Calculated properties

With PET-OMat-S (machine-learned potential), we obtain for As₄B₂Ga₃Sb [Imm2] an elastic Debye temperature of 352.4 K. Calculations on As₄BeGe₂Zn [I4̄] (+6.75% shear strain between [100] and [001]) with DFT-PBEsol yield a lowest optical phonon at the zone centre (negative if imaginary) of 79.12 cm⁻¹. With DFT-HSE06, we obtain for GeIO₂Sb [I4mm] a density of 6.102 g/cm³, a mean distance to the nearest neighbour of 2.424 Å, a lattice constant a of 3.806 Å, a lattice constant c of 13.27 Å and a mean distance from the Ge site to its 4 nearest neighbours of 2.178 Å. Calculations on Au₉LiNi₂ [P3̄m1] with DFT-PBEsol yield a bulk modulus of 164 GPa. With DFT-PBEsol, we obtain for Fe4Pt4AlGa [P2/m] an energy of mixing from Fe2Pt2Al and Fe2Pt2Ga in the C2/m structure of -1.182 meV/atom, a Poisson's ratio (Hill average) of 0.367, a longitudinal speed of sound in a polycrystal of 4.556 km/s, a transverse speed of sound in a polycrystal of 2.088 km/s and an elastic Debye temperature of 294.9 K. Calculations on BaMg2Au [R3m] with DFT-PBEsol yield an elastic constant C13 of 18.69 GPa, an elastic constant C33 of 34.92 GPa, an elastic constant C44 of 10.80 GPa, a Drude plasma energy (mean over directions) of 4.314 eV, a Drude plasma energy (in the basal plane) of 4.855 eV and a Drude plasma energy (along c) of 2.948 eV. Calculations on MnTaZr₂ [Immm] with DFT-HSE06 yield a transverse speed of sound in a polycrystal of 2.617 km/s and an elastic Debye temperature of 330.6 K. With r2SCAN+D3(BJ)+SOC, we obtain for AsGa₂In₂Sb₃ [Cm] (at 3 GPa) a theoretical smallest direct gap of 0.325 eV. With r2SCAN-L, we obtain for Mg₂PtZn [P6₃/mmc] an energy of formation of -0.55 eV per atom. With PET-OMAD-S (machine-learned potential), we obtain for Ag₂Au₂SbSn [R3m] a shear modulus (Hill average) of 6.96 GPa, a Young's modulus (Hill average) of 20.31 GPa, an elastic constant C11 of 83.18 GPa, an elastic constant C12 of 77.76 GPa, an elastic constant C13 of 74.69 GPa and an elastic constant C33 of 136.4 GPa. With DFT-PBEsol, we obtain for AlFLi₂O₂ [P3̄m1] an energy of formation of -2.88 eV per atom. Calculations on InIrZnZr [F4̄3m] with MACE-MPA-0 (machine-learned potential) yield a bulk modulus of 152 GPa.